- ordered Mg0.5Zn0.5O (No. 123), (110) face, 6.4 Å thick layer: vdW-DF-C09 IP 4.56 eV